r2SCAN+rVV10 predicts that an inhibitor layer of bis(dimethylamino)dimethylsilane (bound by SiMe2(NMe2)2 → SiC4H12N* + C2H6N*) on clean distorted cubic-phase TaN(100) (supercell area 1.54 nm², surface density 0.6 molecules per nm²) (remark: its electronic state is in doubt) has a mean silicon-nitrogen bond length to the surface of 1.73 Å, a mean nitrogen-tantalum bond length to the surface of 2.40 Å, a mean Bader charge summed over the atoms of a molecule's largest adsorbed fragment of 0.78 e and a change in surface dipole moment per simulation cell from the uninhibited surface (positive when its positive end faces outward) of 0.69 e Å.